Simulation summary

Task: estimate the PBEsol result for Co diffusion along the Σ7 (0001) twist grain boundary in hcp Ru (remark: the same calculation in r2SCAN missed its lab check).
Answer: substitutional Co energy relative to the most stable Co site there 0.00 eV and excess energy of the Co_Ru–V_Ru defect complex over the most favorable Co state there 2.03 eV